When CaFeRuAs₂ in No. 119 is calculated with r2SCAN+SOC, the m_orb(Fe) for M ∥ [1 1̄ 0] is 0.070 μB, the m_orb(Ru) for M ∥ [1 1̄ 0] is 0.015 μB, the m_orb(Fe) for M ∥ [110] is 0.073 μB and the m_orb(Ru) for M ∥ [110] is 0.000 μB.
We ran r2SCAN+SOC on Mn2TiSi in P4/mmm and found that its m_orb(Mn) for M ∥ c is 0.023 μB and its orbital magnetic moment of manganese with spins along the a axis is 0.014 μB.
When MgCrPd14 in P4/mmm is calculated with r2SCAN+SOC, the m_orb(Cr) for M ∥ c is 0.030 μB and the m_orb(Cr) for M ∥ [110] is 0.034 μB.
When ZnMnSnF₆ in No. 163 is calculated with r2SCAN+SOC, the m_orb(Mn) for M ∥ c is 0.002 μB and the m_orb(Mn) for M ∥ [1 1̄ 0] is 0.002 μB.
When HfNb2Fe9 in R-3m is calculated with r2SCAN+SOC, the m_orb(Hf) for M ∥ c is -0.031 μB, the orbital magnetic moment of hafnium with spins along the a axis is -0.030 μB and the orbital magnetic moment of niobium with spins along the a axis is -0.022 μB.
We ran r2SCAN+SOC on V₁₂CrAl₃ in No. 47 and found that its Cr orbital magnetic moment (spin quantization axis along b) is -0.015 μB and its m_orb(Cr) for M ∥ c is -0.015 μB.
When CoNiPdPt in No. 119 is calculated with r2SCAN+SOC, the orbital magnetic moment of palladium with spins along the a axis is 0.015 μB.
We ran r2SCAN+SOC on La2Mn2C3 in C2/m and found that its orbital moment per Mn atom for M ∥ [0.32 0 1] is 0.005 μB.
When FeRhSn4 in I422 is calculated with r2SCAN+SOC, the m_orb(Fe) for M ∥ [1 1̄ 0] is 0.065 μB and the m_orb(Rh) for M ∥ [1 1̄ 0] is 0.008 μB.
We ran r2SCAN+SOC on TiCrMn in No. 74 and found that its orbital magnetic moment of manganese with spins along the a axis is 0.006 μB and its m_orb(Mn) for M ∥ c is 0.004 μB.
When CaMnN₂ in No. 62 is calculated with r2SCAN+SOC, the m_orb(Mn) for M ∥ c is 0.001 μB and the Mn orbital magnetic moment (spin quantization axis along b) is -0.005 μB.
When CoRhIrPt in No. 99 is calculated with r2SCAN+SOC, the orbital magnetic moment of iridium with spins along the a axis is -0.001 μB and the orbital magnetic moment of platinum with spins along the a axis is 0.075 μB.